crystal & symmetry & case & method & remark & result \\
\hline
silver metaborate & C2/c, #15 & - & rev-vdW-DF2 & - & θ$_{D}$ from elastic constants 319.5 K \\
CoSi$_{3}$Sm & Fmm2, #42 & $\mathrm{V_{Sm}}^{0}$, 30-atom cell, from the pure elements & GGA-PBEsol & - & formation enthalpy 4.3 eV \\
As$_{2}$GaIn$_{5}$P$_{4}$ & P$\bar{4}$m2, #115 & $\mathrm{Ge_{In}}$ (next to 2 As and 2 P), 1 in 10 & DFT-LDA & doubtful: it includes the strain energy of another functional's geometry & substitutional energy 1.1 eV \\
BaIr2B2 & I4/mmm & (101) surface, 7.4 Å film & GGA-PBEsol & - & surface energy per unit area 1.6 J/m² \\
CdHgOSe & Pca2$_{1}$, #29 & (100) facet, 10.0 Å film & DFT-LDA & - & calculated electronic band gap 0.4 eV \\
IrAlF6 & R-3 & (10-10) surface, 4.3 Å film & HSE & - & calculated minimum vertical band gap 2.944 eV \\
ClMoO$_{4}$Sm & C2/m, #12 & $\mathrm{N_{O}}$ (site 1 of 3), 12.5% N & GGA-PBEsol & - & unit-cell parameter a 10.36 Å; cell length b 7.377 Å; unit cell dimension c 6.864 Å; average distance from the dopant site to its nearest neighbor 1.782 Å; lattice volume change on a per-atom basis -0.746 % \\
Hg$_{2}$LiS$_{4}$Tl & I$\bar{4}$2m, #121 & $\mathrm{Au_{Hg}}$, 1 in 8 & DD-r2SCANH & doubtful & calculated maximum gap around the Fermi energy 0.508 eV; total spin moment per cell 1 μB \\
Au$_{3}$Ga$_{2}$Pd$_{3}$ & P$\bar{6}$2m, #189 & $\mathrm{Li_{Pd}}$, 1 in 9 & EV93 & - & density of electronic states g(E) within roughly 0.4 eV on either side of the Fermi level 0.372 states/eV per atom \\
NbSnTiZn & Pmmm, #47 & $\mathrm{Sn_{Zn}}^{0}$, 32-atom cell, from the pure elements & r²SCAN & - & formation enthalpy 0.8 eV \\
Br$_{6}$CsMnY & P312, #149 & - & EV93 & doubtful & hole effective mass (harmonic mean over directions) 4.757 m_e \\
Bi$_{3}$CuO$_{6}$ & P2/m, #10 & - & HSE & - & mean atomic volume 15 Å3/atom \\
MgLaPt & P4/nmm & - & HSE & - & calculated electronic band gap 0.0 eV \\
Ta2W2Mo3P7 & P3m1 & neutral Mo-on-P antisite (site 4 of 7), 56-atom cell & HSE & - & density of electronic states g(E) within roughly 0.4 eV on either side of the Fermi level 0.278 states/eV per atom \\
Cu$_{10}$InSnZn$_{8}$ & I4/mmm, #139 & - & r²SCAN & - & mean atomic volume 13 Å3/atom \\
C$_{3}$Ge$_{6}$Si$_{5}$ & Cm, #8 & $\mathrm{C_{Ge}}^{0}$ (site 3 of 6), 28-atom cell & DFT-LDA & - & density of electronic states g(E) within roughly 0.4 eV on either side of the Fermi level 0.076 states/eV per atom \\